Simulation summary

Calculations on Mo$_{2}$Co$_{3}$ [R$\bar{3}$m] with MVS yield a computed energy gap of 0.0 eV.

With r2SCAN, we obtain for BeHg$_{4}$Se$_{5}$ [I$\bar{4}$] (biaxially strained by -1.6% in the (100) plane) (remark: doubtful: the gap is so narrow that the bands may be crossed or inverted) a computed energy gap of 0.1 eV.